DFT results

GaBN2 (11-20) surface (#160), 4.3 Å slab by PBEsol -> surface energy 1.45 J/m²
ThGeO4 (I41/amd) by HSE06+D3(BJ) -> computed smallest direct gap 5.996 eV
La2Co3 (110) surface (#64), 8.5 Å slab by PET-OMat-S (machine-learned potential) -> surface energy 0.93 J/m²
Al2ZrO5 (Cmcm) by PBEsol -> mean electronic relative permittivity 3.706, long-wavelength refractive index (mean over directions) 1.925
ordered HgSe0.5Te0.5 (11-20) surface (#160), 11.2 Å slab by Stillinger-Weber (force field) -> surface energy 0.45 J/m²
ordered Zr0.5Ti0.5Si2 (#22), hafnium on the zirconium site (Hf_Zr), substituted fraction x = 1/6 by PET-OMAD-S (machine-learned potential) -> substitution energy 0.10 eV
Zr6CN3 (#146), oxygen on the nitrogen site (O_N) (site 3 of 3), substituted fraction x = 1/9 by r2SCAN -> density of states within about 0.4 eV of the Fermi level 0.486 states/eV per atom
TaWSi4 (100) surface (#12), 4.0 Å slab by PBEsol -> surface energy 2.41 J/m²
Th4AsP3Te4 (#121) by PBEsol -> energy of formation -1.19 eV per atom
Na3PSe4 (#114), germanium on the phosphorus site (Ge_P), substituted fraction x = 1/4 by PBE -> lattice constant a 7.377 Å, lattice constant c 7.429 Å, mean distance from the doped site to its 4 nearest neighbours 2.387 Å, change in volume per atom 0.030 %
YFeNi2Pt2 (#38) by SevenNet-0 (machine-learned potential) (remark: doubtful: the cell and its end members may not have kept one structure) -> energy of mixing from YFeNi4 and YFePt4 in the P-6m2 structure -65.57 meV/atom
InGa4As4Sb (R3m), (11-20) surface, 4.1 Å film by HSEsol -> computed band gap 2.05 eV